Computed values

Task: estimate the r2SCAN+rVV10 result for orthorhombic Sb₃Te (Cmcm, no. 63).
Answer: formation energy per atom 0.04 eV atom⁻¹

Q: What does r2SCAN+DMFT at 600 K, paramagnetic give for ZrTaN3 (Ibca) (double counting: following, bands: r2scan, kelvin: 600)?
A: The DMFT bandgap Eg in the PM phase is 2.1 eV, the DMFT local moment m_loc on long timescales is 0.08 μ_B and the DMFT instantaneous local magnetic moment is 1.417 μ_B.

Q: What does derived from DFT (r2SCAN) give for Ca2HfO4 (Pbam)?
A: The r²SCAN bandgap before the G₀W₀ correction is 4.37 eV.

Q: What does PBEsol+DMFT at 600 K with a fixed double counting, paramagnetic give for L10 TiGa?
A: The DMFT bandgap Eg in the PM phase is 0.0 eV, the mass enhancement m*/m from DFT+DMFT is 1.30, the Sommerfeld coefficient γ per formula unit from DMFT is 4.4 mJ/(mol K²), the maximum DMFT instantaneous local moment √⟨m_z²⟩ is 1.64 μ_B and the largest PM-state long-lived site magnetic moment along one axis calculated with DMFT is 0.26 μ_B.

Task: estimate the r2SCAN+rVV10 result for the (120) surface of orthorhombic ordered HgTe₀.₇₅Se₀.₂₅ (Pmn2₁, no. 31) (remark: perhaps lowered by a distortion).
Answer: surface energy 0.22 J m-2

Task: estimate the r2SCAN result for monoclinic Ca₅Ni₃ (C2/m, no. 12).
Answer: magnetization M 0.00 Bohr magnetons per atom

Q: What does derived from diffusion Monte Carlo on cohesion (with LDA's fixed nodes) and from the RPA on formation and cohesion (on r2SCAN's orbitals) give for monoclinic Ca₄AsBr₅ (C2/m, no. 12)?
A: The RPA underestimate of E_coh is 0.31 eV atom⁻¹.

Task: estimate the r2SCAN+U result for triclinic Na₂Ni₇O₁₄ (P-1, no. 2).
Answer: G 40 GPa and modulus of elasticity in tension 100 GPa

Q: What does r2SCAN give for Co3Ga2Sn2 (Immm)?
A: The G is 62 GPa and the modulus of elasticity in tension is 161 GPa.

Task: estimate the r2SCAN result for tetragonal TiZn₂Sn (P4/mmm, no. 123).
Answer: bulk modulus B 106 GPa

Q: What does r2SCAN give for orthorhombic RuSi₂ (Cmce, no. 64)?
A: The G is 123 GPa and the modulus of elasticity in tension is 306 GPa.

Q: What does r2SCAN give for tetragonal FeCo₄Ga₅ (P4/mmm, no. 123)?
A: The largest atomic magnetic moment is 2.41 μ_B, the saturation magnetic polarisation Js is 0.00 T, the magnitude of the spin polarization at the Fermi level is 2 % and the magnetic energy difference ΔE = E_other − EFM (lowest-energy other order) is -15 meV per magnetic atom.

Task: estimate the r2SCAN result for tetragonal CdGaAlTe₄ (I-4, no. 82).
Answer: magnetization M 0.00 Bohr magnetons per atom

Q: What does r2SCAN give for Sc3RuC4 (Immm)?
A: The ρ is 5.12 g/cc, the E_compound − E_competing phases is -93 meV/atom, the atomisation energy per atom is 6.69 eV atom⁻¹ and the density of states at the Fermi level is 0.32 per eV per atom.

Task: estimate the r2SCAN result for the (10-11) surface of hexagonal HfMn₆Sn₆ (P6/mmm, no. 191).
Answer: work function 4.40 eV

Q: What does r2SCAN give for rhombohedral Y₃ScO₆ (R-3, no. 148)?
A: The ρ is 4.80 g/cc, the E_compound − E_competing phases is -5 meV/atom and the atomisation energy per atom is 7.22 eV atom⁻¹.